Sr on Ra's site in Ra2SrSe3 in P-3m1 was studied in r²SCAN+rVV10 with HSE06 band edges, where its transition level above valence band (+1/0) equals 0.06 eV and its transition level below conduction band (+1/0) equals 2.90 eV.